Calculated properties

Calculations on orthorhombic Mg3NiIn in Pmma with DFT (r2SCAN) yield a quadrupole coupling size (In) of 22.6 MHz and a highest NQR line (In) of 3.49 MHz.
Calculations on hexagonal Sr2Cu2SbAs in P-6m2 with DFT (r2SCAN) yield a quadrupole coupling size (Sb) of 4.29 MHz, a highest NQR line (Sb) of 1.29 MHz, a field gradient Vzz (As) of -8.30 ×10²¹ V/m², a field gradient's asymmetry (As) of 0.00, a quadrupole coupling size (As) of 62.4 MHz and a highest NQR line (As) of 31.2 MHz.
With DFT (r2SCAN), we obtain for monoclinic Ba2Lu(BO3)2Cl in P2_1/m a quadrupole coupling size (Cl) of 2.57 MHz and a highest NQR line (Cl) of 1.41 MHz.
With r²SCAN+U, we obtain for triclinic LiSrLa7Co2O16 in P1 a quadrupole coupling size (Sr) of 23.8 MHz and a highest NQR line (Sr) of 3.86 MHz.